When Pt₅Bi₄Te₂ in P3̄m1, no. 164 is calculated with r2SCAN+rVV10, the ħω_p (minimum over directions) is 3.43 eV, the maximum directional plasma frequency ωp,max is 5.12 eV, the √⟨v_F²⟩ is 6.36 10⁵ m/s, the ρλ is 15.4 10⁻¹⁶ Ω m², the ρλ along the best axis is 12.7 10⁻¹⁶ Ω m² and the ρλ along the worst axis is 27.2 10⁻¹⁶ Ω m².